Formula  Space group  System  Method  Result
HgZn3Te4  P1, #1  Sb-for-Te substitution (Sb_Te) (site 4 of 4), substituted fraction x = 1/16  r2SCAN meta-GGA  substitutional energy 1.40 eV
Au2CuZn4  R-3m, #166  (0001)-oriented surface, d_slab = 13.6 Å  r2SCAN meta-GGA  work function Φ 4.12 eV
InSiCN  P3m1  -  r2SCAN meta-GGA  lattice constant a 3.256 Å; c-axis length 5.494 Å; mass density 5.559 g/cm^3; mean distance to the closest neighbouring atom 1.895 Å; mean nearest-neighbour (NN) distance of indium for a coordination number of 4 2.144 Å
Bi2SSeI2  Pm, #6  freestanding sheet, 2 layers thick  HSE06+D3  CBM effective mass 0.25 m₀